Relaxed structures from a DFT study of Sc on Hf's site next to Y on Hf's site in HfZrO4 (Pc); polar orthorhombic phase, Hf and Zr in alternate (001) planes

They can include metastable forms, forms that only their symmetry keeps from distorting, and reference structures, such as a clean host or a free molecule. Many lattices were held, and may come from another functional. Learned potentials proposed many of the starting structures, and made any amorphous part.

A supercell with the defect (22 Hf, 96 O, 1 Sc, 1 Y and 24 Zr atoms, charge -1, net moment 1 μB), relaxed in HSE06:
144
Lattice="-5.2731 -10.1022 5.0861 -5.25 5.0511 -10.1482 5.2808 -5.0511 -10.1641" pbc="T T T"
Zr -0.134 -1.185 -17.77
O -1.415 -4.873 -16.485
O -1.399 0.218 -16.481
O -0.704 -2.177 -15.957
Hf -2.434 -6.228 -15.227
Hf 0.187 -3.856 -15.221
Hf -2.441 -1.171 -15.234
O -3.82 -5.245 -13.964
O -1.203 -4.866 -13.975
O -1.187 0.179 -13.973
O -3.804 -0.226 -13.936
O -4.549 -7.925 -13.418
O -1.908 -7.233 -13.428
O -4.558 -2.889 -13.404
O 0.723 -2.829 -13.435
O -1.914 -2.187 -13.427
Zr -2.774 -8.915 -12.684
Zr -5.413 -6.241 -12.683
Zr -0.135 -6.227 -12.706
Zr -2.776 -3.867 -12.694
Zr 2.5 -3.867 -12.693
Zr -0.149 -1.175 -12.69
Zr -2.794 1.191 -12.682
O -4.038 -10.281 -11.408
O -1.405 -9.913 -11.408
O -4.032 -5.24 -11.412
O 1.242 -5.247 -11.408
O -1.395 -4.872 -11.426
O 3.868 -4.863 -11.393
O -4.026 -0.191 -11.392
O -1.402 0.179 -11.416
O -3.362 -7.895 -10.878
O -6.025 -7.256 -10.868
O -0.709 -7.254 -10.889
O -3.33 -2.864 -10.866
O 1.929 -2.857 -10.896
O -5.974 -2.19 -10.858
O -0.711 -2.197 -10.874
O -3.324 2.188 -10.84
Hf -2.433 -6.229 -10.157
Hf 2.83 -6.238 -10.157
Hf 0.197 -3.88 -10.169
Hf -2.439 -11.274 -10.139
Hf -5.082 -8.928 -10.145
Hf 0.195 -8.918 -10.142
Hf -5.061 -3.866 -10.149
Hf -2.436 -1.174 -10.144
Hf -5.059 1.179 -10.127
O -3.819 -10.264 -8.892
O -1.184 -9.92 -8.887
O -3.827 -5.243 -8.901
O 1.442 -5.233 -8.902
O -6.457 -4.86 -8.888
O -1.176 -4.878 -8.909
O 4.068 -4.865 -8.885
O -3.806 -0.178 -8.88
O -6.447 0.187 -8.871
O -1.183 0.176 -8.924
O -7.191 -7.231 -8.36
O -1.924 -7.238 -8.364
O -4.551 -2.865 -8.36
O 0.746 -2.858 -8.418
O -1.923 -12.267 -8.338
O -4.56 -7.927 -8.343
O 0.702 -7.925 -8.336
O 3.33 -7.218 -8.327
O -7.189 -2.172 -8.333
O -1.897 -2.173 -8.311
O -4.548 2.187 -8.328
Zr -0.098 -1.155 -7.667
Zr -0.148 -11.289 -7.613
Zr -2.775 -8.916 -7.606
Zr 2.478 -8.913 -7.604
Zr -5.423 -6.244 -7.614
Zr -0.149 -6.223 -7.592
Zr -8.052 -3.856 -7.591
Zr -2.778 -3.892 -7.616
Zr 2.463 -3.889 -7.64
Zr -5.411 -1.178 -7.6
Zr -2.767 1.177 -7.588
O 1.276 -5.272 -6.354
O -1.43 -4.933 -6.365
O -4.099 -0.111 -6.363
O -1.314 0.228 -6.385
O -4.042 -10.289 -6.333
O 1.217 -10.288 -6.336
O -1.411 -9.928 -6.332
O -4.054 -5.301 -6.342
O -9.292 -5.23 -6.309
O -6.669 -4.869 -6.329
O -0.466 -2.272 -5.879
O -0.714 -12.301 -5.792
O -3.342 -7.925 -5.79
O 1.92 -7.926 -5.775
O -5.991 -7.251 -5.796
O -0.715 -7.265 -5.792
O -3.337 -2.989 -5.847
O -8.614 -2.857 -5.779
O 1.813 -2.779 -5.826
O -5.966 -2.196 -5.787
O -3.333 2.198 -5.776
Hf 0.179 -13.984 -5.071
Hf -2.446 -11.29 -5.074
Hf -5.081 -8.919 -5.083
Hf 0.181 -8.933 -5.067
Hf -7.711 -6.225 -5.053
Hf -2.453 -6.227 -5.075
Hf -5.065 -3.897 -5.086
Sc 0.201 -4.003 -5.001
Y -2.475 -1.187 -5.039
O -3.821 -10.275 -3.819
O -1.198 -9.934 -3.811
O -9.096 -5.227 -3.796
O -3.849 -5.247 -3.813
O -6.463 -4.872 -3.8
O -1.234 -4.905 -3.791
O -3.9 -0.113 -3.76
O -1.156 0.222 -3.761
O -1.928 -12.288 -3.272
O -4.568 -7.926 -3.268
O -1.927 -7.242 -3.266
O -4.526 -2.847 -3.308
O -7.194 -7.225 -3.248
O 0.724 -2.89 -3.191
O -1.883 -2.202 -3.109
Zr -2.785 -8.906 -2.529
Zr -5.424 -6.237 -2.519
Zr -0.158 -6.233 -2.527
Zr -2.782 -3.888 -2.526
Zr -0.147 -1.207 -2.507
O -4.012 -10.268 -1.26
O -1.399 -9.902 -1.257
O -4.049 -5.229 -1.249
O -1.404 -4.864 -1.239
O -3.354 -7.895 -0.715
O -5.978 -7.225 -0.688
O -3.351 -2.87 -0.689
O -0.691 -2.168 -0.63
Hf -2.452 -11.223 0.016
Hf -5.097 -8.93 0.008
Hf -2.454 -6.223 0.018
O -3.831 -10.271 1.274
O -3.832 -5.226 1.273
O -4.556 -7.906 1.817
